Simulation summary

When the reaction RhCl(CO)2* + H* → Rh(CO)2* + HCl* on Rh(111) precovered with 6.0 H per nm² (1.01 nm² cell) is calculated with optB88-vdW//rev-vdW-DF2 (remark: the same calculation in rev-vdW-DF2 missed its lab check on clean surfaces' barriers; only an estimate, as no saddle converged), the activation barrier with respect to the separately adsorbed reactants is 1.53 eV. When the reaction Me-amd* + CH3CH2OH* → HMe-amd* + CH3CH2O* on Ir(111) (HMe-amd: N,N'-dimethylacetamidine, Me-amd: N,N'-dimethylacetamidinate) is calculated with r2SCAN+rVV10//rev-vdW-DF2 (remark: the same calculation in rev-vdW-DF2 missed its lab check), the activation barrier with respect to the separately adsorbed reactants is 0.33 eV.